Simulation summary

When half-Heusler DyPtSb (311) (top layer half a plane of Dy, then Pt, from the bulk band edges) is calculated with r2SCAN meta-GGA (remark: 4f levels left out), the ionization energy is 3.6 eV.
We ran HSE06 hybrid DFT on the (001) surface of SnGeTe2 (Pnma) (ending in Sn over Te, from the bulk band edges) and found that its ionization energy is 4.6 eV.
When the (010) surface of Zr(SeO3)2 (P21/c) (ending in O over O, from the bulk band edges) is calculated with HSE06 hybrid DFT, the ionization energy is 7.7 eV.
When BaUSi2O8 (010) (Cmcm) (top layer O, then Ba, from the bulk band edges) is calculated with HSE06 hybrid DFT, the ionization energy is 7.7 eV.